B3LYP-D4/C-PCM with no outer waters predicts that [RhCl(H₂O)₅]²⁺(aq) (six-coordinate octahedral, total spin 0) has a bond length from Rh to Cl of 2.313 Å, a shortest bond length from Rh to water of 2.047 Å and a longest bond length from Rh to water of 2.100 Å.